## amorphous HfO2 with 6.7 OH per 100 Å² of surface, reaction O-H* + HfCp(OMe)3 → O-Hf(C5H5)(OMe)2* + MeOH (HfCp(OMe)3 = (cyclopentadienyl)trimethoxohafnium) at a full inhibitor layer of (dimethylamino)trimethylsilane (bound by SiMe3(NMe2) + H* → SiC3H9* + C2H7N; 2.5 per nm²), less one molecule per cell,, in-plane cell area 1.19 nm², pressure of the gas 10 Pa
transition-state theory on HSE06-D3(BJ)//r2SCAN+rVV10 results
remark: not checked against measurements; one patch of a glass that a learned potential made; with estimated vibrations
log10 of the net rate per site in s⁻¹, ignoring competing reactions (150 °C): 1.9
log10 of the net rate per site in s⁻¹, ignoring competing reactions (250 °C): 1.3
log10 of the net rate per site in s⁻¹, ignoring competing reactions (350 °C): 0.3

## amorphous SiO2 with a surface F density of 4.1 nm⁻², reaction MoOCl4 → MoOCl3* + Cl* (opening one of the surface's Si-O bonds), 1.45 nm² supercell
ωB97M-V//r2SCAN+rVV10 results
remark: r2SCAN+rVV10 missed its lab check on barriers; a higher saddle may lie on the way; one patch of a glass that a learned potential made; the slab has a lower form
activation barrier (from the adsorbed state): 1.33 eV
transition-state energy (relative to the separated reactants): 0.56 eV

## bare TiN(100), inhibitor layer of acetone (bound by acetone → C3H5O* + ½ H2), 1.78 nm² cell
optB88-vdW//r2SCAN+rVV10 results
remark: r2SCAN+rVV10 missed its lab check on layers' densities and losses
reaction energy per added molecule (from 0 to 0.6 per nm²): -1.26 eV

## bare Mo(110) vs. amorphous Al2O3 with 7.2 F per nm², initial uptake of MoCl5 with no inhibitor, precursor pressure of 10 Pa
transition-state theory on rev-vdW-DF2//r2SCAN+rVV10 (no better than guessing on published processes) results
remark: this method missed its lab check on sticking probabilities; first steps on ideal surfaces, not a film's selectivity; one patch of a glass that a learned potential made; the limits are for a further step that takes 1 s or no time; the slab has a lower form; this approach missed its lab check on selectivity; uptake on Mo(110) may be too high; uptake on fluorinated Al2O3 may be too low
lower limit of log10 of the uptake rate on Mo(110) over that on fluorinated Al2O3 (250 °C): 0.0
lower limit of log10 of the uptake rate on Mo(110) over that on fluorinated Al2O3 (400 °C): 0.0
lower limit of log10 of the uptake rate on Mo(110) over that on fluorinated Al2O3 (550 °C): 0.2
upper limit of log10 of the uptake rate on Mo(110) over that on fluorinated Al2O3 (250 °C): 11.2
upper limit of log10 of the uptake rate on Mo(110) over that on fluorinated Al2O3 (400 °C): 12.8
upper limit of log10 of the uptake rate on Mo(110) over that on fluorinated Al2O3 (550 °C): 13.9

## bare Ru(10-10) slab, reaction MoO2Cl2 → MoOCl2* + O* at a full inhibitor layer of aniline (bound by aniline → C6H6N* + ½ H2; 3.3 per nm²), in-plane cell area 0.92 nm², pressure of the gas 10 Pa
transition-state theory on r2SCAN+rVV10 results
remark: not checked against measurements; an unconfirmed saddle; r2SCAN+rVV10's magnetism here may be an artefact; the inhibitors move aside, over an unknown barrier; with estimated vibrations
log10 of the reverse rate constant in s⁻¹ (400 °C): 12.5
log10 of the forward rate per site in s⁻¹, ignoring the reverse reaction (400 °C): 4.2

## amorphous Al2O3 with 7.2 OH per 100 Å² of surface, reaction C11H19O2* + H2 → Hthd + H* at a full inhibitor layer of 2,2,6,6-tetramethyl-3,5-heptanedione (enol) (bound by Hthd + OH* → C11H19O2* + H2O; 1.8 per nm²), in-plane cell area 1.11 nm², pressure of the gas 10 Pa
transition-state theory on optB88-vdW//r2SCAN+rVV10 results
remark: r2SCAN+rVV10 missed its lab check on layers' densities and losses; one patch of a glass that a learned potential made; the slab has a lower form
log10 of the rate constant of desorption of the gaseous product in s⁻¹ (250 °C): 10.4

## bare Mo(110) slab, reaction [C4H9S]* + AlCl3 → Cl* + [C4H9S]AlCl2* at a full inhibitor layer of butanethiol (bound by BuSH → C4H9S* + ½ H2; 5.9 per nm²), less one molecule per cell,, in-plane cell area 1.54 nm², pressure of the gas 10 Pa
transition-state theory on rev-vdW-DF2//r2SCAN+rVV10 results
remark: not checked against measurements; from a constrained structure, not a true saddle; the rate leaves out the wait in a deeper state, so may be far too fast; the top may be a constrained point on the way into the layer; with estimated vibrations
log10 of the rate constant of the reaction from the adsorbed state in s⁻¹ (250 °C): 6.8

## clean WC(0001) (W-terminated), reaction Mo(CO)6 → MoC4O4* + CO* + CO*, 0.88 nm² supercell
optB88-vdW//r2SCAN+rVV10 results
remark: not checked against measurements; other bonds change too
reaction energy (from the separated reactants to the adsorbed products, with the surface annealed): -4.87 eV

## bare c-TaN(100) (distorted), reaction HfCpCl3 → Hf(C5H5)Cl2* + Cl* (HfCpCl3 = trichloro(cyclopentadienyl)hafnium), 1.54 nm² supercell
rev-vdW-DF2//r2SCAN+rVV10 results
remark: r2SCAN+rVV10 missed its lab check on barriers; a structure isn't fully relaxed; its electronic state is in doubt; the ideal slab's distortion is peculiar to this cell
activation barrier (from the adsorbed state): 0.96 eV
transition-state energy (relative to the separated reactants): -2.17 eV

## bare Cu(111) slab, reaction RuO4 → RuO3* + O* at a full inhibitor layer of 1-octanethiol (bound by OctSH → C8H17S* + ½ H2; 6.1 per nm²), in-plane cell area 1.48 nm², pressure of the gas 10 Pa
transition-state theory on rev-vdW-DF2//r2SCAN+rVV10 results
remark: not checked against measurements; from a constrained structure, not a true saddle; the top may be a constrained point on the way into the layer; with estimated vibrations
log10 of the net rate per site in s⁻¹, ignoring competing reactions (150 °C): -21.2
log10 of the net rate per site in s⁻¹, ignoring competing reactions (250 °C): -17.0
log10 of the net rate per site in s⁻¹, ignoring competing reactions (350 °C): -14.1

## adsorbate-free (010) face of NiSi (Miller indices referred to the Pnma cell with b shortest), reaction Hf(NEtMe)4 → HfC9H24N3* + C3H8N* (Hf(NEtMe)4 = tetrakis(ethylmethylamido)hafnium), 2.26 nm² supercell
RPBE//r2SCAN+rVV10 results
remark: r2SCAN+rVV10 missed its lab check on barriers; the slab has a lower form
activation barrier (from the adsorbed state): -0.05 eV
transition-state energy (relative to the separated reactants): 0.89 eV

## Si0.5Ge0.5(100) with OH on each dimer's Si and H on its Ge, on alternate sides of the row, reaction O-H* + MoF6 → O-MoF5* + HF, in-plane cell area 1.22 nm², pressure of the gas 10 Pa
transition-state theory on rev-vdW-DF2//r2SCAN+rVV10 results
remark: this method missed its lab check on sticking probabilities; an electron probably moves on adsorption; one random arrangement of the alloy
log10 of the net rate per site in s⁻¹, ignoring competing reactions (150 °C): 3.2
log10 of the net rate per site in s⁻¹, ignoring competing reactions (250 °C): 2.5
log10 of the net rate per site in s⁻¹, ignoring competing reactions (350 °C): 2.0
log10 of the net rate per site in s⁻¹, ignoring competing reactions (450 °C): 1.7